{"formula": "reaction [Pd(C2O4)(H2O)2] + C2O4²⁻ ⇌ [Pd(C2O4)2]²⁻ + 2 H2O in aqueous solution", "case": "ligand, in any protonation state: oxalate", "xc": "LC-ωPBE-D3(BJ)/SMD//B3LYP-D4 with no outer waters", "remark": "the same calculation in ωB97M-V/SMD missed its lab check; the method's mean absolute error on like measurements is 10.4 log units", "common logarithm of the equilibrium binding constant at 25 °C": 16.4}
{"formula": "the aqueous equilibrium [VO(H2O)5]²⁺ + C3H2O4²⁻ ⇌ [VO(C3H2O4)(H2O)3] + 2 H2O", "case": "ligand, in any protonation state: malonate", "xc": "LC-ωPBE-D3(BJ)/SMD//B3LYP-D4 with no outer waters", "remark": "the same calculation in ωB97M-V/SMD missed its lab check; the method's mean absolute error on like measurements is 10.4 log units", "common logarithm of the equilibrium binding constant at 25 °C": 22.9}
{"formula": "aqueous equilibrium [Cu(CN)2(H2O)2]⁻ + CN⁻ ⇌ [Cu(CN)3]²⁻ + 2 H2O", "case": "ligand, in any protonation state: cyanide", "xc": "r2SCAN-D4/SMD//B3LYP-D4 with 12 explicit outer waters", "remark": "the same calculation in ωB97M-V/SMD missed its lab check; the method's mean absolute error on like measurements is 2.9 log units", "common logarithm of the equilibrium binding constant at 25 °C": 5.7}
{"formula": "formation of [Pt(C3H4N2)2(H2O)2]²⁺ from [Pt(C3H4N2)(H2O)3]²⁺ and C3H4N2 in aqueous solution with release of H2O", "case": "ligand, in any protonation state: imidazole", "xc": "PBE0-D3(BJ)/SMD//B3LYP-D4 with no outer waters", "remark": "the same calculation in ωB97M-V/SMD missed its lab check; the method's mean absolute error on like measurements is 10.0 log units", "common logarithm of the equilibrium binding constant at 25 °C": 16.4}
{"formula": "aqueous equilibrium [Ce(C3H2O4)2(H2O)4]⁻ + C3H2O4²⁻ ⇌ [Ce(C3H2O4)3(H2O)2]³⁻ + 2 H2O", "case": "ligand, in any protonation state: malonate", "xc": "PBE0-D3(BJ)/SMD//B3LYP-D4 with no outer waters", "remark": "the same calculation in ωB97M-V/SMD missed its lab check; the method's mean absolute error on like measurements is 10.0 log units", "common logarithm of the equilibrium binding constant at 25 °C": 6.1}
{"formula": "the aqueous equilibrium [Ba(H2O)9]²⁺ + C2H4O7P2⁴⁻ ⇌ [Ba(C2H4O7P2)(H2O)4]²⁻ + 5 H2O", "case": "ligand, in any protonation state: 1-hydroxyethane-1,1-diphosphonate", "xc": "r2SCAN-D4/SMD//B3LYP-D4 with no outer waters", "remark": "the same calculation in ωB97M-V/SMD missed its lab check; the method's mean absolute error on like measurements is 10.1 log units", "common logarithm of the equilibrium binding constant at 25 °C": 17.9}